| Formula | Space group | System | Functional | Remark | Result |
|---|---|---|---|---|---|
| gaseous RuClBr3 | - | name: tribromochlororuthenium | PBE0-D3(BJ)//ωB97X-D3(BJ) | - | singlet-to-triplet electronic energy change 0.20 eV; electronic energy difference E(quintet) − E(singlet) 0.10 eV |
| a-HfO2 slab with 6.7 surface OH per nm² | - | reaction OH* + benzotriazole → C6H4N3* + H2O, 1.19 nm² cell, gas at 10 Pa | transition-state theory on HSE06-D3(BJ)//r2SCAN+rVV10 | r2SCAN+rVV10 missed its lab check on sticking probabilities; a lower path may exist; one patch of a glass that a learned potential made; other bonds change too; the product can fall back, so it assumes a further step that takes 1 s | log10 of net reaction events per site per second at 150 °C, disregarding competing reactions -3.4; log10 of net reaction events per site per second at 250 °C, disregarding competing reactions -2.5; log10 of net reaction events per site per second at 350 °C, disregarding competing reactions -0.9; log10 of net reaction events per site per second at 450 °C, disregarding competing reactions -0.3 |
| gas-phase dissociative ionization e⁻ + SiCpH2 → SiCpH⁺ + H + 2 e⁻ | - | - | PBE0-D3(BJ)//ωB97X-D3(BJ) | not checked against measurements | thermochemical threshold at 0 K 9.45 eV |
| the reaction CH3OH* → CH3* + OH* on Al-terminated θ-CuAl2(001) | - | - | rev-vdW-DF2 | not checked against measurements | reaction energy with each species adsorbed separately -1.68 eV |
| the gas-phase reaction NiCl2(OH2) → NiCl2 + H2O | - | - | ωB97M-V//PBE0-D3(BJ) | this method missed its lab check | reaction enthalpy for bond cleavage at 298 K 77.3 kJ mol⁻¹; Δ_rG (298 K, 1 bar) 44 kJ mol⁻¹; Δ_rG (500 K, 1 bar) 21 kJ mol⁻¹; Δ_rG (700 K, 1 bar) -1 kJ mol⁻¹ |
| CH3O(a) → HCHO(a) + H(a) on NiSi(111)-Ni/Si | - | - | RPBE//rev-vdW-DF2 | not checked against measurements | reaction energy with each species adsorbed separately -0.01 eV |
| the reaction MoO2I* → MoOI* + O* on Mo(110) | - | - | r2SCAN+rVV10//rev-vdW-DF2 | this method puts whole depositions too far uphill; a bond is so stretched that an adsorbate may be little more than its pieces | reaction energy with each species adsorbed separately -0.45 eV |
| a-InGaZnO (In:Ga:Zn = 2:3:1) | - | Ga atom (bonded to 5 O; 3.05 Å from the defect) at interstitial H (charge +1; as a hydroxyl; nearest metals Ga at 2.4 Å, Ga at 2.7 Å, In at 2.7 Å, Zn at 2.8 Å and Ga at 2.9 Å) | LAK on r2SCAN geometries | such values missed their lab check; a learned potential made the glass | ⁷¹Ga NMR quadrupolar coupling parameter C_Q 19.3 MHz |
| amorphous In-Ga oxide (In:Ga = 3:1) | - | Ga atom (bonded to 5 O at 1.83 to 2.21 Å), defect-free, quenched sample 4 | r2SCAN with semicore states | such values missed their lab check; a learned potential made the glass | ⁷¹Ga NMR quadrupolar coupling parameter C_Q -20.8 MHz |
| gas-phase dissociation LaCl3(OMe2) → LaCl3 + Me2O | - | - | r2SCAN-D4//ωB97X-D3(BJ) | not checked against measurements | energy required to break the bond at T = 0 K 1.15 eV |
| single Cu adatom on Ag(1 ML, pseudomorphic)/W(110) | - | - | RPBE | not checked against measurements; the clean slab's structure differs between functionals; the added element's arrangement is assumed | E_d (hopping, easiest direction) 0.250 eV; exchange diffusion barrier with a surface atom 0.510 eV |
| ZnO (space group P6_3mc) doped with 8.8×10²⁰ cm⁻³ of Zr replacing 2.08% of the Zn atoms | - | periodic array of neutral dopants, at the undoped r2SCAN lattice | r²SCAN | the same calculation in HSE06 missed its lab check | spin-orbit-induced relative change in m*_opt of the undoped host at equivalent rigid-band electron doping 0.0 % |
| SiMe4 adsorbed on AlN(0001), with NH2 on three in four of the top Al atoms and NH3 on the rest | - | coverage 1.00 per nm², intact | HSE06-D3//r2SCAN+rVV10 | not checked against measurements; the slab has an unscreened polarization field | adsorption energy (negative if bound) -0.40 eV |
| reaction 13/3 Al(C2H5)3(g) + TiBr4(g) → Al3Ti(s) + 4/3 AlBr3(g) + 13 C2H4(g) + 13/2 H2(g) | - | - | rev-vdW-DF2 | this method missed its lab check, putting depositions too far uphill | ZPE-uncorrected reaction energy (electronic energies only) 10.80 eV; ΔG at 200 °C with each gas at 1 bar -0.42 eV; ΔG at 300 °C with each gas at 1 bar -2.38 eV; ΔG at 400 °C with each gas at 1 bar -4.31 eV |
| Si2N2O | Cmc21 | O on N's site next to a vacancy of Si, charge -1, atom: Si with 2 O at 1.62 Å and 2 N at 1.71 to 1.73 Å, 1.6 Å from the defect | r²SCAN | - | net Bader charge on Si in the ground state 3.16 e; Bader charge difference Δq of Si (defective minus pristine crystal) 0.03 e |
| the aqueous equilibrium [GeCl3(OH)3]²⁻ + Cl⁻ + H⁺ ⇌ [GeCl4(OH)2]²⁻ + H2O | - | - | ωB97M-V/SMD//B3LYP-D4 with no outer waters and a literature proton hydration energy | not checked against measurements, and ωB97M-V/SMD's mean absolute error on binding constants is 8.1 log units | logarithm of the equilibrium constant (log_10 K) at 25 °C 5.4; standard molar Gibbs energy of reaction at 25 °C -30.7 kJ mol⁻¹ |
| reaction Ru(dmbd)(CO)* → Ru(dmbd)* + CO* on Ru(10-15) | - | dmbd: 2,3-dimethylbutadiene | optB88-vdW//rev-vdW-DF2 | the same calculation in rev-vdW-DF2 missed its lab check | activation barrier relative to the adsorbed reactant 0.25 eV |
| reaction ZrCl2Br⁺(g) → ZrClBr⁺(g) + Cl(g) | - | - | ωB97M-V//ωB97X-D3(BJ) | not checked against measurements | D(0 K) 4.59 eV |
| the gas-phase reaction Ga(OMe)3 + H2O → Ga(OH)(OMe)2 + MeOH | - | - | ωB97M-V//PBE0-D3(BJ) | not checked against measurements; the saddle lies below the separated products; the reactants first form a complex; the barrier from the reactants' complex may be much higher | single-step enthalpy barrier at 298 K from separated reactants -36.2 kJ mol⁻¹; Gibbs free energy of activation at 298 K and 1 bar (one step, relative to separated reactants) 10 kJ mol⁻¹; Gibbs free energy of activation at 500 K and 1 bar (one step, relative to separated reactants) 41 kJ mol⁻¹; Gibbs free energy of activation at 700 K and 1 bar (one step, relative to separated reactants) 71 kJ mol⁻¹ |
| gas-phase dissociative ionization e⁻ + ScH(OMe)2 → Sc(OMe)2 + H⁺ + 2 e⁻ | - | - | PBE0-D3(BJ)//ωB97X-D3(BJ) | not checked against measurements | thermochemical threshold at 0 K 16.54 eV |
| bare Co(0001) | - | reaction MoCp2H2 → C10H11Mo* + H* (by C-H scission; MoCp2H2 = bis(cyclopentadienyl)dihydridomolybdenum), 0.84 nm² cell | RPBE//r2SCAN+rVV10 | r2SCAN+rVV10 missed its lab check on barriers; a higher saddle may lie on the way; crowded by its periodic images; the adsorbed molecule has a nearly broken bond | activation barrier from the adsorbed state 0.44 eV |
| gaseous Rh(acac)(C2H4)2 | - | name: (acetylacetonato)bis(ethylene)rhodium | PBE0-D3(BJ)//ωB97X-D3(BJ) | not checked against measurements | first vertical ionization energy 7.25 eV; ionization energy (adiabatic) 7.05 eV; adiabatic electron affinity (AEA) 0.33 eV; vertical detachment energy of the anion 2.45 eV |
| diamond cubic Si | Fd-3m | Ta in an interstitial position, net spin 3 μB at charge +2 and 2 μB at charge +1 | r2SCAN + one-dimensional multiphonon theory with HSE06 coupling | the spin is unsure; other routes probably dominate; such values missed their lab check badly, and real capture can be far faster | direct multiphonon hole capture cross-section at 300 K, charge state +1 8.2e-18 cm² |
| tin-doped HfO2, orthorhombic, space group Pbcn (No. 60), 18.8% cation-site doping | - | stress-free, one quasi-random Hf26Sn6O64 cell | r²SCAN | not checked against measurements | shortest axis of the pseudocubic unit cell 4.885 Å; intermediate pseudocubic lattice parameter 5.219 Å; long-axis lattice parameter of the pseudocubic cell 5.734 Å |